Simulation summary

With HSE06, we obtain for Cl on O's site next to F on O's site in monoclinic ZrO2 in P21/c (remark: the host may rearrange around Cl_O(+3)) a binding energy (positive if they attract) (Fermi level at the host's own trapped hole's level) of -0.44 eV. Calculations on a pair made of vanadium incorporated on the Si sublattice and a F interstitial defect in 4H-SiC with r2SCAN yield a binding energy (positive if they attract) (V_Si(+1) + F_i(+1) → V_Si–F_i(+2)) of 0.91 eV, a binding energy (positive if they attract) (V_Si(0) + F_i(+1) → V_Si–F_i(+1)) of 1.32 eV, a binding energy (positive if they attract) (V_Si(+1) + F_i(-1) → V_Si–F_i(0)) of 1.02 eV, a binding energy (positive if they attract) (V_Si(0) + F_i(-1) → V_Si–F_i(-1)) of 0.73 eV and a binding energy (positive if they attract) (V_Si(-1) + F_i(-1) → V_Si–F_i(-2)) of 0.36 eV. With PBE0, we obtain for a pair made of Hf incorporated on the In sublattice and a F interstitial defect (Hf_{In}–Fᵢ) in InGaZnO₄ in P2/m, monoclinic (an ordered alloy) (remark: Hf_In–F_i can rearrange into a lower defect; F_i can rearrange into a lower defect) a binding energy (positive if they attract) (Hf_In(+1) + F_i(-1) → Hf_In–F_i(0)) of 0.35 eV. With PBE0, we obtain for a pair made of N incorporated on the O sublattice and a vacancy on the O sublattice (N_{O}–v_{O}) in hexagonal La₂O₃ (remark: the host may rearrange around N_O–v_O(+8); N_O–v_O(+8) may not be converged; N_O(+6) may not be converged; a level of N_O–v_O may be missing) a binding energy (positive if they attract) (N_O(+6) + v_O(+2) → N_O–v_O(+8)) of -0.63 eV. Calculations on a pair made of C incorporated on the Si sublattice and Hf incorporated on the Si sublattice (C_{Si}–Hf_{Si}) in beta-Si₃N₄ with PBE0 yield a binding energy (positive if they attract) (C_Si(+1) + Hf_Si(0) → C_Si–Hf_Si(+1)) of 1.05 eV, a binding energy (positive if they attract) (C_Si(0) + Hf_Si(0) → C_Si–Hf_Si(0)) of 0.78 eV, a binding energy (positive if they attract) (C_Si(-1) + Hf_Si(0) → C_Si–Hf_Si(-1)) of 1.59 eV, a binding energy (positive if they attract) (C_Si(-2) + Hf_Si(0) → C_Si–Hf_Si(-2)) of 1.89 eV and a binding energy (positive if they attract) (C_Si(-2) + Hf_Si(-1) → C_Si–Hf_Si(-3)) of 1.94 eV. With r2SCAN, we obtain for a pair made of La incorporated on the Zr sublattice and Mg incorporated on the Hf sublattice (La_{Zr}–Mg_{Hf}) in ordered Hf₀.₅Zr₀.₅O₂ in Pc, monoclinic (an ordered alloy) (remark: the host may rearrange around La_Zr–Mg_Hf(-1); the host may rearrange around Mg_Hf(0)) a binding energy (positive if they attract) (La_Zr(-1) + Mg_Hf(0) → La_Zr–Mg_Hf(-1)) of 1.08 eV. Calculations on a pair made of Ge incorporated on the Al sublattice and a vacancy on the O sublattice (Ge_{Al}–v_{O}) in α-Al₂O₃ with HSE06 (remark: Ge_Al–v_O(-3) can rearrange into a lower defect; Ge_Al–v_O can rearrange into a lower defect; some electrons of Ge_Al(-3) may be the host's own) yield a binding energy (positive if they attract) (Ge_Al(-3) + v_O(0) → Ge_Al–v_O(-3)) of 3.35 eV. With r2SCAN, we obtain for a pair made of N incorporated on the O sublattice and N incorporated on the O sublattice (N_{O}–N_{O}) in MgO a binding energy (positive if they attract) (N_O(+1) + N_O(+2) → N_O–N_O(+3)) of 3.75 eV, a binding energy (positive if they attract) (N_O(+1) + N_O(+1) → N_O–N_O(+2)) of 2.20 eV, a binding energy (positive if they attract) (N_O(-1) + N_O(0) → N_O–N_O(-1)) of 0.54 eV and a binding energy (positive if they attract) (N_O(-1) + N_O(-1) → N_O–N_O(-2)) of -0.53 eV.